Crystal, Space group, Case, lab value, Theory, Theoretical band gap Eg [eV]
Li2CaSiSe4, I-4, -, -, hybrid DFT (HSE06), 3.63
rhombohedral Al2N5Sc3, R-3m, ε_biax = +1% in the (0001) plane, -, SCAN, 0.87
tetragonal NOTa, I41md, ε_biax = -3% in the (001) plane, unstrained NOTa (P21/c): band gap 2.5 eV, TASK, 2.67
tetragonal CdCl4Cu2, P-42m, in the Cu2ZnCl4 lattice, -, DFT-PBEsol, 0.87